Calculated properties

| Formula | Case | Method | Remark | Charge state stable throughout the band gap of amorphous InGa3Zn2O8 [e] |
|---|---|---|---|---|
| Zn_Al near the a-Al2O3/a-InGa3Zn2O8 interface | 0.2 Å from interface 1 in a-InGa3Zn2O8, coordinated by 5 O | TASK | one site in one model; shallow levels aren't counted | -1 |